compound & theory & remark & result \\
\hline
Pm-3m Ti3AlC(110) on P3221 SiO2(01-11) & r2SCAN+rVV10 with HSE06 band edges & this method failed a lab check: a barrier's change between two metals on one substrate & ΦBn 2.45 eV; ΦBp 5.42 eV \\
PtPb4/Cd2SeTe(110) Schottky junction & r2SCAN with HSE06 band edges & this method failed its lab check & ΦBn 0.30 eV; ΦBp 0.79 eV \\
InAs with an a-HfO2 overlayer & r2SCAN with hybrid band edges & a learned potential made the glass; this method failed its lab check & conduction band offset ΔEc (positive if lower in InAs) 3.348 eV; valence band offset ΔEv (positive if lower in HfO2) 2.649 eV \\
NiMnSb(110)/Cu3NbSe4(110) interface & r2SCAN+rVV10 with HSE06 band edges & this method failed a lab check: a barrier's change between two metals on one substrate & ΦBn 1.34 eV; ΦBp 0.81 eV \\